## Ba6Ge2HN (P21/c)
r2SCAN+rVV10 results
conduction-band density-of-states effective mass: 0.99 m₀
effective DOS N_c (T = 300 K): 2.5e+19 cm^-3
splitting between the lowest and second-lowest conduction bands: 0.13 eV
effective mass of a hole (m*_h): 0.88 m₀
density of states effective mass of holes: 3.0 m₀
valence band effective density of states N_v at 300 K: 1.3e+20 cm^-3

## F8HfHgLi2 (I-4)
r2SCAN results
conduction-band density-of-states effective mass: 0.94 m₀
effective DOS N_c (T = 300 K): 2.3e+19 cm^-3
splitting between the lowest and second-lowest conduction bands: 2.76 eV
effective mass of a hole (m*_h): 20 m₀
density of states effective mass of holes: 31 m₀
valence band effective density of states N_v at 300 K: 4.2e+21 cm^-3

## K3CuP2S7 (P21/c)
r2SCAN+rVV10 results
conduction-band density-of-states effective mass: 2.0 m₀
effective DOS N_c (T = 300 K): 7.1e+19 cm^-3
splitting between the lowest and second-lowest conduction bands: 0.01 eV
effective mass of a hole (m*_h): 14 m₀
density of states effective mass of holes: 10 m₀
valence band effective density of states N_v at 300 K: 8e+20 cm^-3

## CrO3V (R3c)
r2SCAN+U results
conduction-band density-of-states effective mass: 20 m₀
effective DOS N_c (T = 300 K): 2.2e+21 cm^-3
gap to the next-higher conduction band in the same spin channel: 0.67 eV
effective mass of a hole (m*_h): 6.7 m₀
density of states effective mass of holes: 17 m₀
valence band effective density of states N_v at 300 K: 1.8e+21 cm^-3

## Cl6PbPu (R-3)
r2SCAN+rVV10 results
conduction-band density-of-states effective mass: 15 m₀
effective DOS N_c (T = 300 K): 1.5e+21 cm^-3
gap to the next-higher conduction band in the same spin channel: 0.31 eV
energy distance to the bottom of the conduction band of opposite spin: 1.06 eV
effective mass of a hole (m*_h): 1.6 m₀
density of states effective mass of holes: 0.94 m₀

## C12H13ClN2O3 (P21)
r2SCAN+rVV10 results
conduction-band density-of-states effective mass: 14 m₀
effective DOS N_c (T = 300 K): 1.3e+21 cm^-3
splitting between the lowest and second-lowest conduction bands: 0.00 eV
effective mass of a hole (m*_h): 13 m₀
density of states effective mass of holes: 10 m₀
valence band effective density of states N_v at 300 K: 8.2e+20 cm^-3

## BiEu3O16V4 (C222)
r2SCAN results
conduction-band density-of-states effective mass: 14 m₀
effective DOS N_c (T = 300 K): 1.3e+21 cm^-3
gap to the next-higher conduction band in the same spin channel: 0.00 eV
energy distance to the bottom of the conduction band of opposite spin: 2.74 eV
effective mass of a hole (m*_h): 4.7 m₀
density of states effective mass of holes: 4.8 m₀

## C20H14S2 (P-1)
r2SCAN+rVV10 results
conduction-band density-of-states effective mass: 8.4 m₀
effective DOS N_c (T = 300 K): 6.1e+20 cm^-3
splitting between the lowest and second-lowest conduction bands: 0.02 eV
density of states effective mass of holes: 15 m₀
valence band effective density of states N_v at 300 K: 1.5e+21 cm^-3
splitting of the top two valence bands: 0.05 eV

## I6InRb2Sm (R3)
r2SCAN+rVV10 results
conduction-band density-of-states effective mass: 2.0 m₀
effective DOS N_c (T = 300 K): 7.2e+19 cm^-3
splitting between the lowest and second-lowest conduction bands: 0.19 eV
effective mass of a hole (m*_h): 1.1 m₀
density of states effective mass of holes: 1.9 m₀
valence band effective density of states N_v at 300 K: 6.5e+19 cm^-3

## CoNa2S2 (Ibam)
r2SCAN results
conduction-band density-of-states effective mass: 14 m₀
effective DOS N_c (T = 300 K): 1.4e+21 cm^-3
gap to the next-higher conduction band in the same spin channel: 0.00 eV
effective mass of a hole (m*_h): 2.3 m₀
density of states effective mass of holes: 4.9 m₀
valence band effective density of states N_v at 300 K: 2.8e+20 cm^-3

## F8Hg2In (C2/m)
r2SCAN+rVV10 results
conduction-band density-of-states effective mass: 5.1 m₀
effective DOS N_c (T = 300 K): 2.9e+20 cm^-3
gap to the next-higher conduction band in the same spin channel: 2.86 eV
energy distance to the bottom of the conduction band of opposite spin: 2.59 eV
effective mass of a hole (m*_h): 1.5 m₀
density of states effective mass of holes: 3.1 m₀

## CoF6Sr2 (P21/c)
r2SCAN+U results
conduction-band density-of-states effective mass: 29 m₀
effective DOS N_c (T = 300 K): 3.8e+21 cm^-3
gap to the next-higher conduction band in the same spin channel: 0.00 eV
energy distance to the bottom of the conduction band of opposite spin: 1.24 eV
density of states effective mass of holes: 18 m₀
valence band effective density of states N_v at 300 K: 1.9e+21 cm^-3

## AsCaRb (P4/nmm)
r2SCAN+rVV10 results
conduction-band density-of-states effective mass: 0.26 m₀
effective DOS N_c (T = 300 K): 3.4e+18 cm^-3
splitting between the lowest and second-lowest conduction bands: 0.73 eV
effective mass of a hole (m*_h): 3.1 m₀
density of states effective mass of holes: 7.4 m₀
valence band effective density of states N_v at 300 K: 5e+20 cm^-3

## Al2O3 (C2/c)
r2SCAN results
conduction-band density-of-states effective mass: 0.45 m₀
effective DOS N_c (T = 300 K): 7.5e+18 cm^-3
splitting between the lowest and second-lowest conduction bands: 3.74 eV
effective mass of a hole (m*_h): 3.4 m₀
density of states effective mass of holes: 4.5 m₀
valence band effective density of states N_v at 300 K: 2.4e+20 cm^-3

## Cs2GdTmS4 (P-3m1)
r2SCAN+rVV10 results
conduction-band density-of-states effective mass: 0.97 m₀
effective DOS N_c (T = 300 K): 2.4e+19 cm^-3
gap to the next-higher conduction band in the same spin channel: 0.03 eV
effective mass of a hole (m*_h): 1.4 m₀
density of states effective mass of holes: 3.8 m₀
valence band effective density of states N_v at 300 K: 1.8e+20 cm^-3

## P2Zn3 (Ia-3)
r2SCAN results
conduction-band density-of-states effective mass: 0.70 m₀
effective DOS N_c (T = 300 K): 1.5e+19 cm^-3
splitting between the lowest and second-lowest conduction bands: 0.00 eV
effective mass of a hole (m*_h): 0.42 m₀
density of states effective mass of holes: 1.4 m₀
valence band effective density of states N_v at 300 K: 4.1e+19 cm^-3

## AtClK2 (R-3m)
r2SCAN+rVV10 results
conduction-band density-of-states effective mass: 0.35 m₀
effective DOS N_c (T = 300 K): 5.1e+18 cm^-3
splitting between the lowest and second-lowest conduction bands: 1.90 eV
effective mass of a hole (m*_h): 2.1 m₀
density of states effective mass of holes: 4.7 m₀
valence band effective density of states N_v at 300 K: 2.6e+20 cm^-3

## Cs2LiCmI6 (Fm-3m)
r2SCAN+rVV10 results
conduction-band density-of-states effective mass: 17 m₀
effective DOS N_c (T = 300 K): 1.8e+21 cm^-3
gap to the next-higher conduction band in the same spin channel: 0.08 eV
energy distance to the bottom of the conduction band of opposite spin: 0.69 eV
effective mass of a hole (m*_h): 1.3 m₀
density of states effective mass of holes: 4.8 m₀

## At6Cs2Th (Fm-3m)
r2SCAN+rVV10 results
conduction-band density-of-states effective mass: 5.8 m₀
effective DOS N_c (T = 300 K): 3.5e+20 cm^-3
splitting between the lowest and second-lowest conduction bands: 0.00 eV
effective mass of a hole (m*_h): 0.96 m₀
density of states effective mass of holes: 4.0 m₀
valence band effective density of states N_v at 300 K: 2e+20 cm^-3

## ClH3O3Zn2 (Pnma)
r2SCAN results
conduction-band density-of-states effective mass: 0.37 m₀
effective DOS N_c (T = 300 K): 5.5e+18 cm^-3
splitting between the lowest and second-lowest conduction bands: 2.08 eV
effective mass of a hole (m*_h): 2.9 m₀
density of states effective mass of holes: 3.0 m₀
valence band effective density of states N_v at 300 K: 1.3e+20 cm^-3

## F6MoSr (R-3)
r2SCAN+U results
conduction-band density-of-states effective mass: 9.4 m₀
effective DOS N_c (T = 300 K): 7.3e+20 cm^-3
gap to the next-higher conduction band in the same spin channel: 3.33 eV
energy distance to the bottom of the conduction band of opposite spin: 1.14 eV
effective mass of a hole (m*_h): 18 m₀
density of states effective mass of holes: 15 m₀

## InMgO4Rh (P4122)
r2SCAN results
conduction-band density-of-states effective mass: 0.46 m₀
effective DOS N_c (T = 300 K): 7.8e+18 cm^-3
splitting between the lowest and second-lowest conduction bands: 0.42 eV
effective mass of a hole (m*_h): 3.3 m₀
density of states effective mass of holes: 3.5 m₀
valence band effective density of states N_v at 300 K: 1.7e+20 cm^-3

## C4H10O3S (P21/c)
r2SCAN+rVV10 results
conduction-band density-of-states effective mass: 1.9 m₀
effective DOS N_c (T = 300 K): 6.5e+19 cm^-3
splitting between the lowest and second-lowest conduction bands: 0.03 eV
effective mass of a hole (m*_h): 9.9 m₀
density of states effective mass of holes: 11 m₀
valence band effective density of states N_v at 300 K: 9.5e+20 cm^-3

## Ba4Gd2Cd3S10 (Cmc21)
r2SCAN+rVV10 results
conduction-band density-of-states effective mass: 0.62 m₀
effective DOS N_c (T = 300 K): 1.2e+19 cm^-3
gap to the next-higher conduction band in the same spin channel: 0.00 eV
effective mass of a hole (m*_h): 1.4 m₀
density of states effective mass of holes: 2.2 m₀
valence band effective density of states N_v at 300 K: 8.5e+19 cm^-3